Simulation summary

PBEsol predicts that Be2YN2Br [P-6m2, hexagonal] has a N(E) within ~0.2 eV of E_F of 0.350 states/eV per atom.

PBEsol gives GdFe2Ge2 [I4/mmm, tetragonal] a net magnetic moment μ of 1.3 μB per atom.

revPBE+D3 predicts that Se substituting for S in Hg3S2Te [C2] (1 in 8) has a substitution energy E_sub of 0.3 eV.

PBEsol gives the (001) surface of CuP2 [P21/c] (3.4 Å film) an E_vac − E_F of 5.2 eV.

rSCAN predicts that a two-dimensional structure of ordered InI0.5Cl0.5 has an E_vac − E_CBM of 2.8 eV.

PW91 predicts that ordered Mg0.25Cd0.25Zn0.5O [Pm, monoclinic] has a V/N of 13 Å³/atom.

PBE gives the (110) surface of InGaN2 [I-42d] (5.1 Å film) an E_vac − E_CBM of 4.6 eV.

PBEsol predicts that AlCu (110) [P4/mmm, tetragonal] (10.0 Å film) has an average nearest-neighbour interatomic distance of 2.556 Å, a z_max − z_min of the slab's atomic positions of 8.301 Å and a separation of the closest pair of atoms of 2.521 Å.

r2SCAN predicts that a neutral O vacancy in spinel MgIn2O4 [Fd-3m] (28-atom cell, from the pure elements) has an E_form of 4.8 eV.

PBE predicts that CoNiGeSi [Pmc21] has a ΔE_f of -0.4 eV/atom.

PBE predicts that TiSi (010) [Cmmm, orthorhombic] (6.2 Å film) (remark: doubtful: it includes the strain energy of another functional's geometry) has a specific surface energy of 1.1 J/m².

PBE predicts that Sr3VRuO7 [I4mm, tetragonal] has a spin polarisation in the vicinity of the Fermi level of -16.60 % and a highest spin magnetic moment among all atomic sites of 0.761 μ_B.

PBEsol predicts that Sc4InN5 [I4/m] has a calculated largest spacing between adjacent energy levels near the Fermi level of 0.929 eV and a calculated HOMO-LUMO gap of 0.929 eV.

PBEsol predicts that substitutional Cu on the Zn site in LiZnSb [Cmc21, orthorhombic] (1 in 8) has a lattice parameter a of 4.361 Å, a b-axis length of 7.560 Å, a length of lattice vector c of 7.094 Å, an average of the 7 shortest interatomic distances from the doping site of 2.623 Å and a volume change per atom of -1.690 %.

PBE predicts that beta-Si3N4 (0001) (4.4 Å film) has an E_vac − E_VBM of 5.7 eV.

PET-OMat-S (machine-learned potential) gives Bi2Se3 (100) [Pnma, orthorhombic] (5.8 Å film) a specific surface energy of 0.0 J/m².

r2SCAN+rVV10 predicts that a neutral Te monovacancy in ordered CdTe0.5Se0.5 [P-4m2, tetragonal] (32-atom cell, from the pure elements) (remark: doubtful: it includes the strain energy of another functional's geometry) has an E_form of 2.7 eV.

PBEsol gives TiIrSi [Pnma, orthorhombic] a lattice parameter a of 6.209 Å, a b-axis length of 3.845 Å, a length of lattice vector c of 7.185 Å, a density ρ of 10.38 g/cm^3, an average nearest-neighbour interatomic distance of 2.473 Å and a separation of the closest pair of atoms of 2.372 Å.

r2SCAN+rVV10 predicts that the (11-20) surface of In5P2AsSb2 [R3m] (4.4 Å film) (remark: doubtful: it includes the strain energy of another functional's geometry) has a specific surface energy of 0.5 J/m².

PBEsol predicts that ordered SnPI0.25Br0.75 [P1, triclinic] has a nearest-neighbor distance averaged over Br atoms of 2.788 Å.

PBEsol predicts that MgLuIn3Ga3 [P-4m2, tetragonal] has a lattice parameter a of 4.412 Å and a length of lattice vector c of 8.500 Å.

SevenNet-0 (machine-learned potential) predicts that ScNbInC [P63mc, hexagonal] has a V/N of 17 Å³/atom.

r2SCAN gives RbAuI3 (010) [C2/m, monoclinic] (11.8 Å film) an E_vac − E_VBM of 6.2 eV.

HSE06@PBE predicts that ordered Mg0.5Zn0.5GeO3 [Pmc21, orthorhombic] has a calculated largest spacing between adjacent energy levels near the Fermi level of 3.809 eV and a calculated HOMO-LUMO gap of 3.809 eV.